r2SCAN+rVV10 predicts that the (001) facet of monoclinic BiGaO$_3$ [P2$_1$/c] (3.8 Å film) has an IP of 6.20 eV.